First-principles data

A (1 1 0)-oriented surface of BaIrIn₂ in No. 63 (4.1 Å film) was studied in r2SCAN+D3(BJ)-ATM, where its γ_surf equals 0.88 J/m^2.
WMo2AlN4 in P3m1 was studied in DFT-r2SCAN, where its DOS within ~0.4 eV of EF equals 0.540 states/eV per atom.
A (0 1 0)-oriented surface of AgGaTe₂ in No. 14 (4.1 Å film) was studied in HISS, where its computed VBM–CBM gap equals 2.93 eV. When bulk AgGaTe2 (chalcopyrite, I-42d) is measured, the band gap is 1.32 eV (298 K, direct).
HfCoSi in No. 139 was studied in DFT-PBEsol, where its DOS within ~0.2 eV of EF equals 0.626 states/eV per atom, its modulus of rigidity (Hill average) equals 113.3 GPa, its VRH Young's modulus equals 282.6 GPa, its C11 equals 293.1 GPa, its C12 equals 142.2 GPa and its C13 equals 111.8 GPa.